First-principles data

MgCdZn4S6 (R3m) / MACE-MPA-0 (machine-learned potential) / lowest optical phonon frequency at Γ (imaginary shown as negative): 32.05 cm^-1